Computed values

Task: estimate the r²SCAN+rVV10 result for tetragonal ThOS(001) grown on cubic Ge(100).
Answer: work per unit area to separate the interface into two free surfaces 0.997 J m⁻², shortest interatomic distance across the interface 2.50 angstrom and interfacial dipole energy -0.0777 eV

Task: estimate the r²SCAN+rVV10 result for hexagonal PtSb(10-11) grown on fcc Cu(100), coincidence cell 3.
Answer: work per unit area to separate the interface into two free surfaces 2.45 J m⁻², shortest interatomic distance across the interface 2.47 angstrom and ΔΦ (PtSb relative to Cu) 0.166 eV

Task: estimate the r²SCAN+rVV10 result for cubic CoAl(110) grown on chalcopyrite CuAlTe₂(110) (remark: this method failed a lab check: work of separation).
Answer: work per unit area to separate the interface into two free surfaces 1.75 J m⁻²

Task: estimate the r²SCAN+rVV10 result for Fm-3m Pt(111) on P-3m1 HfSe2(0001), fit 2 (remark: this method failed a lab check: work of separation).
Answer: work per unit area to separate the interface into two free surfaces 0.943 J m⁻²

Q: What does r²SCAN+rVV10 give for orthorhombic BiTi₈O₇(010) grown on face-centered cubic Au(111)?
A: The work per unit area to separate the interface into two free surfaces is 1.95 J m⁻², the shortest interatomic distance across the interface is 2.90 angstrom and the ΔΦ (BiTi₈O₇ relative to Au) is -2.16 eV.

Q: What does r²SCAN+rVV10 give for D0a Cu₃Al(001) grown on cubic TiN(100)?
A: The work per unit area to separate the interface into two free surfaces is 1.69 J m⁻², the shortest interatomic distance across the interface is 2.06 angstrom and the ΔΦ (Cu₃Al relative to TiN) is 1.94 eV.

Q: What does r²SCAN+rVV10 give for orthorhombic YAlO₃(100) grown on rhombohedral RbSmO₂(10-14), coincidence cell 2?
A: The work per unit area to separate the interface into two free surfaces is 1.14 J m⁻², the shortest interatomic distance across the interface is 2.18 angstrom and the interfacial dipole energy is 2.14 eV.

Task: estimate the r²SCAN+rVV10 result for face-centered cubic Al(111) grown on orthorhombic As₂O₅(101) (remark: this method failed a lab check: work of separation).
Answer: work per unit area to separate the interface into two free surfaces 2.96 J m⁻²

Task: estimate the r²SCAN+rVV10 result for tetragonal TiAlN₂(001) [rock salt (100)] grown on cation-ordered rock-salt Li₃NbO₄(100) (remark: this method failed a lab check: work of separation).
Answer: work per unit area to separate the interface into two free surfaces 2.90 J m⁻²

Task: estimate the r²SCAN+rVV10 result for tetragonal CuGaS₂(110) grown on cubic BaF₂(110).
Answer: work per unit area to separate the interface into two free surfaces 0.473 J m⁻², shortest interatomic distance across the interface 1.82 angstrom and interfacial dipole energy 1.77 eV

Task: estimate the r²SCAN+rVV10 result for rhombohedral Sb(0001) grown on rhombohedral Y₂C(0001).
Answer: work per unit area to separate the interface into two free surfaces 1.72 J m⁻², shortest interatomic distance across the interface 2.96 angstrom and ΔΦ (Sb relative to Y₂C) 0.275 eV

Q: What does r²SCAN+rVV10 give for I4/mmm SrGa4(112) on Pnnm RuSb2(010) (remark: this method failed a lab check: work of separation)?
A: The work per unit area to separate the interface into two free surfaces is 1.45 J m⁻².

Task: estimate the r²SCAN+rVV10 result for P-6m2 MoP(10-10) on Fm-3m ZrN(100).
Answer: work per unit area to separate the interface into two free surfaces 3.42 J m⁻², shortest interatomic distance across the interface 2.67 angstrom and ΔΦ (MoP relative to ZrN) 3.26 eV

Task: estimate the r²SCAN+rVV10 result for Pbam PbZrO3(001) on P-4m2 InGaP2(100) [zincblende (110)].
Answer: work per unit area to separate the interface into two free surfaces 0.850 J m⁻², shortest interatomic distance across the interface 2.23 angstrom and interfacial dipole energy -1.48 eV

Q: What does r²SCAN+rVV10 give for I213 Hg3S2Cl2(100) on Fd-3m Ge(100)?
A: The work per unit area to separate the interface into two free surfaces is 1.28 J m⁻², the shortest interatomic distance across the interface is 2.26 angstrom and the interfacial dipole energy is 0.404 eV.

Q: What does r²SCAN+rVV10 give for a Cd(0001) coating on BaO-terminated BaSnO₃(001) (remark: this method failed a lab check: a work of adhesion's change between two substrates)?
A: The reversible work per unit area to separate the interface into two free surfaces is 0.580 J m⁻², the work of adhesion (lesser of the work of separation and twice the metal surface energy) is 0.583 J m⁻² and the wetting angle is 74.4 degrees.